First-principles data

## PdIrHf2, (001) film, about 9 Å thick (on the ordered crystal's own axes)
HISS results
DOS within ~0.2 eV of EF: 0.523 states/eV per atom

## (110) Al2FeMn surface (space group #225), 4.1 Å film
LDA results
DOS within ~0.2 eV of EF: 0.707 states/eV per atom
spin polarisation of the electronic states near the Fermi level: -27.19 %
largest local spin magnetic moment μ_spin: 3.118 Bohr magnetons

## AlZrMg, (10-10) film, about 14 Å thick (on the ordered crystal's own axes), with In for the outermost Al
HISS results
remark: doubtful: the average over energy may be far from the value at the Fermi level itself, and can even change the other way
DOS within ~0.2 eV of EF: 0.564 states/eV per atom

## (100) Ga3Ni2Ca2 surface (space group #12), 13.4 Å film
SG4 results
DOS within ~0.2 eV of EF: 0.581 states/eV per atom